Calculated properties

crystal & space group & case & theory & remark & result \\
\hline
monoclinic HfO₂ & - & aluminum substituting for hafnium adjacent to tin substituting for hafnium, charge 0, spin 1/2, about C1 symmetry, nucleus: Hf with 7 O at 2.03 to 2.28 Å, 2.28 Å from the atom with the most spin & r2SCAN on HSE06 geometries & a lower, rearranged state exists & net spin within the atom's Voronoi cell -0.011 electrons \\
interstitial carbon at the Σ3 symmetric tilt grain boundary with (112) boundary plane and [11̄0] tilt axis in fluorite CoSi₂ & - & 1 solute atom per 1.04 nm² & RPBE & not checked against measurements; it's nearly two separate defects in one place & segregation energy from its most stable form, which pushes one Co off its site into an interstice, in bulk CoSi2 (negative if bound) (most stable site) -0.75 eV \\
V_O defect in the interface region of a-La₂O₃ on a-SiO₂ & - & d = 3.3 Å from interface 1 into a-SiO₂, local coordination 2 × Si & HSE06 & one site in one model & net spin magnetic moment in charge state +2 0.00 μ_B; shortest Si-Si distance across the vacancy in charge state +2 4.53 angstrom \\
gaseous Co(CO)(NO)(CNMe) & - & name: carbonyl(methyl isocyanide)(nitrosyl)cobalt & binary-encounter-Bethe (BEB) theory on Hartree-Fock orbitals with an ωB97M-V threshold & not checked against measurements; its ionization threshold is unsure; spin-contaminated & total electron impact ionisation cross-section at 8 eV 0.201 Å²; total electron impact ionisation cross-section at 10 eV 0.552 Å²; total electron impact ionisation cross-section at 12 eV 1.02 Å²; total electron impact ionisation cross-section at 15 eV 1.80 Å²; total electron impact ionisation cross-section at 20 eV 3.85 Å²; total electron impact ionisation cross-section at 30 eV 7.93 Å² \\
Ni(111) bearing 1.2 terrace Br per nm² & - & etch step *NiBr + *Br → NiBr2(g) (the Ni is an adatom, and takes Br from the terrace), 0.83 nm² slab cell & r2SCAN+rVV10 & - & QTAIM charge of the reacting Br atom in the transition state -0.43 e \\
hexagonal La2O3 & P-3m1 & Si on La's site next to Zr on La's site, charge +1, spin 1/2, about Cs symmetry, nucleus: Zr with 5 O at 2.04 to 2.45 Å and 1 Si at 3.09 Å, part of the defect and with the most spin & HSE06 & hardly checked against measurements for such a metal; this charge is never the stable one; the orbital term is left out, and may be large; the isotropic part lacks core polarization & b(⁹¹Zr) (axial hf coupling, A∥ = a + 2b) -3.84 MHz \\
diamond cubic Si & Fd-3m & Au on Si's site next to interstitial vanadium (V, which isn't a vacancy), charge +2, spin 1, about C2v symmetry, nucleus: Si with 4 Si at 2.35 to 2.41 Å and 1 V at 2.75 Å, 2.75 Å from the atom with the most spin & PBEsol on HSE06 geometries & - & net spin within the atom's Voronoi cell 0.075 electrons \\
amorphous SiO₂ with 4.1 OH/nm² & - & band of the O-C stretch of CH3 bonded to O (3 modes per cell) at the reacting site after the step O-H* + Si(nPr)(OMe)3 → O-Si(nPr)(OMe)2* + MeOH, 1.5 nm² per periodic cell & PBEsol & not checked against measurements; one small patch, and a learned potential made the glass; another conformer than in r2SCAN+rVV10; the product may have lower forms & IR intensity per cell from the dynamic dipole normal to the surface 150 km/mol \\